Simulation summary

NbSn (Pm3̄m) / DFT (LDA) / average DOS within approximately ±0.2 eV of the Fermi level: 0.884 states/eV per atom / Fermi velocity averaged over the Fermi surface: 4.589 10⁵ m/s
In3GaAs4 (I4/mmm), at 0.5 GPa / DFT (r2SCAN) / average DOS within approximately ±0.2 eV of the Fermi level: 0.532 states/eV per atom